NaOsH2Cl8 (C2/m, monoclinic)
functional: HSE06
computed least direct gap: 2.06 eV

Zr2PdPtAl2 (P-6m2, hexagonal)
functional: r²SCAN
permittivity at 633 nm (ε1): -3.4
permittivity at 633 nm (ε2): 16

CuOsF7 (Imma, orthorhombic)
functional: HSE06
computed least direct gap: 3.38 eV

CaPd3Al5 (Cmcm, orthorhombic)
functional: r²SCAN
colour CIELAB (L*): 82
colour CIELAB (a*): 3
colour CIELAB (b*): 20
colour CIELAB (C*): 20